Computed values

| formula | space group | system | theory | remark | result |
|---|---|---|---|---|---|
| Hf3TaCN3 | Pmmm | - | hybrid DFT (HSE06) | - | lowest optical-branch frequency at the BZ center (negative for an imaginary mode) 84.22 cm⁻¹ |
| CdY2Ag | P4/mmm | under biaxial strain of -2.4% in the (001) plane | HISS | - | lowest optical-branch frequency at the BZ center (negative for an imaginary mode) 78.82 cm⁻¹ |
| WMoVCrC2 | P4mm | lattice parameters set to NbMoVCrC2 values | hybrid DFT (HSE06) | - | lowest optical-branch frequency at the BZ center (negative for an imaginary mode) 122.0 cm⁻¹ |
| ReVB2 | Amm2 | - | DFT (PBEsol) | - | lowest optical-branch frequency at the BZ center (negative for an imaginary mode) 229.0 cm⁻¹ |
| AuO2F6 | P-1 | at 4 GPa | rVV10 | - | lowest optical-branch frequency at the BZ center (negative for an imaginary mode) 126.1 cm⁻¹ |
| Si5Sn | P3m1 | - | optPBE-vdW | - | lowest optical-branch frequency at the BZ center (negative for an imaginary mode) 67.72 cm⁻¹ |
| Ru2Al3 | I4/mmm | -2% uniaxial strain along [100] | hybrid DFT (HSE06) | - | lowest optical-branch frequency at the BZ center (negative for an imaginary mode) 150.4 cm⁻¹ |
| PdPtBr6 | R-3 | lattice parameters set to NiPtBr6 values | DFT (PBEsol) | doubtful: a missing or small moment may come from starting with too little spin, or none | lowest optical-branch frequency at the BZ center (negative for an imaginary mode) 51.27 cm⁻¹ |
| CuPN2 | I-42d | uniaxial strain ε = +0.75% along [110] | DFT (PBEsol) | - | lowest optical-branch frequency at the BZ center (negative for an imaginary mode) 114.9 cm⁻¹; κl,avg (300 K) 14.71 W/(m K); lattice thermal conductivity perpendicular to the c axis at 300 K 13.87 W/(m K); lattice thermal conductivity parallel to c (300 K) 16.39 W/(m K); isotropic average of the lattice thermal conductivity tensor at 300 K in the absence of isotopic disorder 14.77 W/(m K) |
| CsKNaSb | P-3m1 | - | MACE-MPA-0 (machine-learned potential) | - | lowest optical-branch frequency at the BZ center (negative for an imaginary mode) 32.60 cm⁻¹ |
| Mg2Cd2S3Se | R3m | - | hybrid DFT (HSE06) | - | lowest optical-branch frequency at the BZ center (negative for an imaginary mode) 33.47 cm⁻¹ |
| α-cristobalite silicon dioxide | P41212 | - | DFT (r2SCAN) | - | lowest optical-branch frequency at the BZ center (negative for an imaginary mode) 49.24 cm⁻¹ |